| compound | system | theory | remark | result |
|---|---|---|---|---|
| hydroxylated α-Al2O3(0001), with 15.3 bridging OH per nm² | N atom (in a molecule with no bond to the surface; bonded to 2 H and C; accepting an H bond from O, donating an H bond to O) of intact adsorbed BuNH2, coverage 0.73 per nm² | r²SCAN ΔSCF on r²SCAN+rVV10 geometries | not checked against measurements | core-level N 1s binding-energy shift (relative to N bonded to 2 H and C in gaseous BuNH2) -0.89 eV; initial-state part of the N 1s shift (relative to N bonded to 2 H and C in gaseous BuNH2) 0.23 eV; final-state (screening) part of the N 1s shift (relative to N bonded to 2 H and C in gaseous BuNH2) -1.12 eV |
| cubic diamond (C) | substitutional yttrium, charge +2, spin 3/2, about C3v symmetry, nucleus: C with 3 C at 1.48 to 1.51 Å and 1 Y at 2.00 Å, with the most spin, mean of 3 alike | HSE06 hybrid DFT | the ground state is unsure | A_iso(¹³C) 40.0 MHz; dipolar ¹³C hyperfine coupling constant T (A∥ = a_iso + 2T) 23.1 MHz; integrated spin magnetization in the atom's Voronoi volume 0.570 electrons; l = 0 projected spin population in the atom's PAW sphere 0.029 electrons; p-orbital spin population in the atom's PAW sphere 0.373 electrons |
| otherwise H-covered Si(001)-2×1 | band of the Si-H stretch of SiH bonded to three Si (one mode per cell) at the reacting site after the step BH3(g) → BH2* + H* (at neighbouring atoms of two dimers in one row (bare Si and bare Si)), 2.4 nm² cell | rev-vdW-DF2 | the product may have lower forms | mean internuclear distance r of the bonds taking part in the stretch 1.499 Å |
| amorphous In-Ga-Zn-O (In:Ga:Zn = 1:1:4) | O atom (neighbours Ga at 1.81 Å (which has 4 O), Zn at 1.95 Å (4 O), Zn at 1.95 Å (4 O)), defect-free, quenched sample 5, 1 eV broadening, energy scale calibrated to ZnO's measured peak | r²SCAN with a full core hole | not checked against measurements; a learned potential made the glass | O K-edge absorption cross section at the 1st of 3 peaks 1.06 Mb; cross section at the 2nd of 3 maxima in the O K-edge NEXAFS 0.51 Mb; O K-edge NEXAFS cross section at the 3rd of 3 maxima 0.50 Mb |